Simulation summary

Crystal	Case	Functional	Remark	Result
Ge(110) surface with each topmost Ge atom bonded to one H atom	etch step (*Ge)(*GeH)2Ge(OH) + HF(g) → (*GeH)2GeF(OH) + *GeH (HF breaking the Ge-Ge back bond), periodic slab with a lateral area of 1.36 nm²	r²SCAN+rVV10	its k-points omit Γ, so the gap may be too wide	highest occupied level of the slab (before the step, relative to vacuum) -5.12 eV; lowest unoccupied level of the slab (before the step, relative to vacuum) -3.00 eV
α-cristobalite SiO<sub>2</sub>(101) with 4.9 NH<sub>2</sub> per 100 Å²	etch step (*O)3SiF + HCl(g) → (*O)2SiClF + *OH (HCl breaking the Si-O back bond), periodic slab with a lateral area of 1.63 nm²	r²SCAN+rVV10	the surface is metastable, as it has a lower form	highest occupied level of the slab (before the step, relative to vacuum) -5.86 eV; lowest unoccupied level of the slab (before the step, relative to vacuum) -0.60 eV; change in the cell's outward dipole (at the transition state, from the surface before the step) -0.32 e Å
β-Si<sub>3</sub>N<sub>4</sub>(10-10) with NH<sub>2</sub> and NH coverages of 4.5 and 4.5 nm⁻²	etch step (*N)2SiF2 + HF(g) + H2O(g) → (*N)SiF3 + *NH + H2O(g) (HF breaking the Si-N back bond, with H2O as the proton's relay; once the site has reacted with 1 HF), periodic slab with a lateral area of 1.32 nm²	r²SCAN+rVV10	-	highest occupied level of the slab (before the step, relative to vacuum) -4.94 eV; lowest unoccupied level of the slab (before the step, relative to vacuum) -0.83 eV; change in the cell's outward dipole (at the transition state, from the surface before the step) -0.55 e Å
Si0.5Ge0.5(100)-(2×1), with one H on each dimer atom	etch step (*Ge)2(*SiH)Ge• + FNO(g) → (*Ge)2(*SiH)GeF + NO(g) (the dangling bond taking F from FNO), 1.22 nm² cell	r²SCAN+rVV10	its k-points omit Γ, so the gap may be too wide; one random arrangement of the alloy	highest occupied level of the slab (before the step, relative to vacuum) -4.99 eV; lowest unoccupied level of the slab (before the step, relative to vacuum) -4.10 eV; highest occupied level of the slab (after the step, with any gaseous product gone, relative to vacuum) -5.38 eV; lowest unoccupied level of the slab (after the step, with any gaseous product gone, relative to vacuum) -3.73 eV
otherwise hydrogen-terminated Si(001)-2×1 surface	reaction F* + H* → HF(g) (recombinative desorption) at facing atoms of two dimer rows (Si-F and Si-H), periodic cell with a 2.36 nm² cross section	r²SCAN+rVV10	its k-points omit Γ, so the gap may be too wide	highest occupied level of the slab (before the step, relative to vacuum) -5.47 eV; lowest unoccupied level of the slab (before the step, relative to vacuum) -3.51 eV; highest occupied level of the slab (after the step, with any gaseous product gone, relative to vacuum) -5.12 eV